DFT results

Fe$_{2}$NiRh intermetallic (P4/mmm); DFT-r2SCAN; site magnetic moment (max.): 3.26 μB; saturation magnetisation μ_0M_s: 1.86 T; Fermi-level spin polarization magnitude: 68 %; ferromagnetic stabilization energy relative to the lowest competing magnetic order: 53 meV per magnetic atom